Crystal	Symmetry	Case	Theory	Remark	Result
MnRhCoGa	F-43m	(110) facet, 6.2 Å film	DFT (PBEsol)	-	surface formation energy 2.22 J m-2
IrRhZnIn	P-43m	-	DFT-LDA	doubtful: it includes the strain energy of another functional's geometry	E_form -0.27 eV atom⁻¹